DFT results

a parallel bilayer of MoSi2N4 with its upper layer shifted 5/12 of the cell's long diagonal from AbBcBbA AbBcBbA stacking, under a vertical pressure of 1 GPa, sites lettered from the bottom, anions in capitals, AbBcBbA BcCaCcB is at 1/3; r2SCAN+rVV10 (remark: not checked against measurements); energy (enthalpy) relative to AbBcBbA BcCaCcB stacking 8.80 meV per unit cell; interlayer gap Δz between the interfacial atomic planes 2.943 Å; electrostatic potential difference (vacuum above minus vacuum below) 108.9 mV